DFT results

r²SCAN+rVV10 run on Cd3Zn2TeSe4 (Imm2) finished: r2SCAN Boltzmann-transport lattice thermal conductivity κl along the best-conducting direction at room temperature = 3.50 W/mK
HSE06 run on BeAg₂SiS₄ (I-4, #82) finished: HSE06 minimum same-k energy spacing from the lowest conduction band to the next near the conduction band minimum (up to 5 eV) = 0.04 eV
r2SCAN run on (110)-oriented Be₄ReV surface (F-43m, #216) finished: E_surf = 3.5 J/m2
r2SCAN run on Cu2GeTe3 (Imm2) finished: transport spin polarisation Pt (negative for minority spin) = 0.00 %, lowest plasma frequency ωp along any direction = 1.14 eV, largest principal plasma frequency = 1.80 eV, ρ × λ = 94.3 10⁻¹⁶ Ω m², resistivity × electron MFP, best axis = 67.9 10⁻¹⁶ Ω m², ρλ along the worst axis = 159.7 10⁻¹⁶ Ω m²
r2SCAN run on Bi₂Pt₃Se₂ (C2/m, #12) finished: net magnetization = 0.0 μ_B/atom
r²SCAN+rVV10 run on Mg₄Se₃S (R3m, #160) finished: hydrostatic piezoelectric coefficient dh = 0.1 pC/N, minimum principal piezoelectric strain coefficient for a field along the polar axis = -2.8 pC/N, highest piezoelectric charge constant in shear = 9.8 pC/N, maximum thickness-shear electromechanical coupling coefficient k² = 4.2 %
r2SCAN run on Mg2Co5B4 (Fmmm), (021) surface finished: E_surf = 2.3 J/m2
r2SCAN run on Ir₈Mn (I4/mmm, #139) finished: volumetric mass density = 20.88 g/cm3, decomposition energy ΔEd (compound minus competing phases) = 25 meV/atom, E_coh = 6.77 eV per atom, density of states at the Fermi level = 0.72 per eV per atom